Calculated properties

With r²SCAN, we obtain for Ti2Mo2C3 (I4/mmm, No. 139) a density of 6.679 g/cm³, a mean distance to the nearest neighbour of 2.092 Å, a lattice constant a of 4.305 Å, a lattice constant c of 8.684 Å and a mean distance from the Mo site to its 5 nearest neighbours of 2.128 Å.